Computed values

Q: What does a fit to the RPA's screening (on r2SCAN's bands) give for chalcopyrite ZnGeSb<sub>2</sub> (I-42d, no. 122)?
A: The inverse range of the screening is 1.15 Å⁻¹.

Task: estimate the r2SCAN result for Be<sub>2</sub>RuSi (F-43m, no. 216).
Answer: density 5.71 g/cm³, cohesive energy 4.75 eV/atom and states at Fermi level 0.519 per eV per atom

Q: What does r2SCAN give for Ru<sub>4</sub>Zr<sub>3</sub>Sc (R-3m, no. 166)?
A: The net moment is 0.00 μB per atom.

Q: What does r2SCAN give for Li4Ca2LaTe2 (P4/nmm) (no spin)?
A: The density is 3.22 g/cm³, the cohesive energy is 2.91 eV/atom and the states at Fermi level is 0.445 per eV per atom.

Task: estimate the r2SCAN+U result for CoBe<sub>4</sub>CuO<sub>6</sub> (R3m, no. 160).
Answer: share of the heat-carrying phonons' scattering that is by four-phonon collisions at 300 K by the Boltzmann equation in r2SCAN+U 5.2 %

Q: What does r2SCAN give for LaRh3Ga2 (P6/mmm)?
A: The shear modulus is 76 GPa and the Young's modulus is 196 GPa.

Task: estimate the r2SCAN result for TlZnLaBa (F-43m, no. 216).
Answer: calculated band gap 0.00 eV

Q: What does r2SCAN give for VCu<sub>2</sub>AgSe<sub>4</sub> (P-42m, no. 111)?
A: The net moment is 0.00 μB per atom.

Q: What does r2SCAN+rVV10 give for RuTeSe (P2<sub>1</sub>3, no. 198)?
A: The shear modulus is 93 GPa and the Young's modulus is 227 GPa.

Q: What does Boltzmann equation in r2SCAN+rVV10 give for Be<sub>3</sub>SiAs<sub>2</sub>Te<sub>2</sub> (P-4m2, no. 115) (temperature: 300, grain: 100)?
A: The mean lattice thermal conductivity at 300 K by the Boltzmann equation in r2SCAN is 67.07 W/(m K), the lattice thermal conductivity in its worst direction at 300 K by the Boltzmann equation in r2SCAN is 42.86 W/(m K), the ratio of the best direction's lattice thermal conductivity to the worst's at 300 K by the Boltzmann equation in r2SCAN is 1.85, the mean width of the phonons, as a share of their frequency, at 300 K by the Boltzmann equation in r2SCAN is 0.21 %, the share of the lattice thermal conductivity that is tunnelling between modes at 300 K by the Boltzmann equation in r2SCAN is 0.07 % and the mean lattice thermal conductivity in grains of 100 nm at 300 K by the Boltzmann equation in r2SCAN is 21.90 W/(m K).

Task: estimate the r2SCAN result for MgLu<sub>2</sub>O<sub>4</sub> (Fd-3m, no. 227).
Answer: net moment 0.00 μB per atom

Q: What does r2SCAN give for the (10-10) surface of HgSn4 (P6/mmm)?
A: The surface energy is 0.34 J/m².

Task: estimate the r2SCAN+rVV10 result for a (011) slab of SrBaPH (P2<sub>1</sub>/c, no. 14) (remark: perhaps lowered by a distortion).
Answer: surface energy 0.60 J/m²

Task: estimate the r2SCAN result for a (011) slab of IrRhCa (Imma, no. 74).
Answer: work function 2.53 eV

Q: What does r2SCAN+rVV10 give for ordered GeSe<sub>0.75</sub>S<sub>0.25</sub> (R3m, no. 160)?
A: The bulk modulus is 40 GPa.

Task: estimate the PBEsol result for TaLi<sub>3</sub>O<sub>4</sub> (C2/m, no. 12).
Answer: bulk modulus 93 GPa